| compound | symmetry | system | functional | result |
|---|---|---|---|---|
| Mg2ZnMoN4 | I-42m | - | r²SCAN | rms atomic displacement of magnesium per Cartesian direction at 0 K 0.050 angstrom; rms atomic displacement of zinc per Cartesian direction at 0 K 0.043 angstrom; rms atomic displacement of molybdenum per Cartesian direction at 0 K 0.031 angstrom; rms atomic displacement of nitrogen per Cartesian direction at 0 K 0.053 angstrom |
| LaY3Sc4O12 | Pm | conduction electrons | r2SCAN + SOC | (S²σ/τ)_max at T = 300 K 10 ×10¹⁰ W/(m K² s); (S²σ/τ)_max at T = 600 K 18 ×10¹⁰ W/(m K² s); (S²σ/τ)_max at T = 900 K 21 ×10¹⁰ W/(m K² s) |
| CuPt-ordered Ga2AsP | - | - | r²SCAN | largest ωLO among the polar modes 378 cm⁻¹ |
| Y4Zr3O12 | P-1 | - | r²SCAN | conduction-band Fröhlich electron–phonon coupling constant 3.44; stabilisation energy of the electron polaron 272 meV; polaron-renormalized electron effective mass 4.2 m₀; Fröhlich coupling constant α for holes 4.33; Eb (hole polaron) 346 meV; effective longitudinal optical phonon frequency 75 meV |
| SrMn(BO3)2 | R-3 | - | r2SCAN+U | heat capacity per unit mass at constant volume and 298 K 0.599 J/g·K |
| Ti9SnO20 | C2/m | electrons | r2SCAN + SOC | Seebeck coefficient at 300 K and a carrier concentration of 1e+18 cm⁻³ -721 uV/K; Seebeck coefficient at 300 K and a carrier concentration of 1e+19 cm⁻³ -523 uV/K; Seebeck coefficient at 300 K and a carrier concentration of 1e+20 cm⁻³ -328 uV/K; Seebeck coefficient at 300 K and a carrier concentration of 1e+21 cm⁻³ -147 uV/K |
| pyrochlore Tm2Mn2O7 | - | absolute temperature 600 K | r2SCAN+U | cutoff frequency for 50% of the phonon heat transport 64 cm⁻¹; cutoff frequency for 90% of the phonon heat transport 357 cm⁻¹ |
| SrCa5O6 | C2/m | absolute temperature 300 K | r²SCAN | percentage ratio of third-order to harmonic forces under classical thermal sampling 14; % of heat-carrying phonon scattering from 4ph processes 7 |
| MnPtSbO6 | C2/c | absolute temperature 600 K | r2SCAN+U | κL along a in a single 100 nm grain 5.4 W/m·K; lattice thermal conductivity κL of an individual 100 nm crystallite along the b axis 5.5 W/m·K; intragranular κ_lat along the c axis (grain size 100 nm) 2.9 W/m·K |
| calcio-olivine (Ca2SiO4) | - | - | r²SCAN | rms atomic displacement of calcium per Cartesian direction at 298 K 0.081 angstrom; rms atomic displacement of silicon per Cartesian direction at 298 K 0.067 angstrom; rms atomic displacement of oxygen per Cartesian direction at 298 K 0.083 angstrom |
| Sc2RhCuGa4 | Amm2 | - | r²SCAN | superconducting critical temperature Tc at μ* = 0.10 0.28 K; superconducting critical temperature Tc at μ* = 0.16 0.00 K |
| In4SeS3 | Pmn2_1 | - | r2SCAN+rVV10 | theoretical band-gap energy 1.06 eV |